First-principles data

Formula, Space group, Method, Result
YInTiO5, P4/mmm, DFT-r2SCAN, density 4.73 g/cm³; energy above competing phases 161 meV/atom; cohesive energy 6.11 eV/atom
Fe3Ni3Sb4, C2/m, r2SCAN+rVV10, volume 16 Å³ per atom
RuCo₃Lu₂, #194, DFT-r2SCAN, density 11.34 g/cm³; energy above competing phases 14 meV/atom; cohesive energy 5.11 eV/atom; states at Fermi level 0.76 per eV per atom
CuGeP, #9, r2SCAN+rVV10, net moment 0.0 μB per atom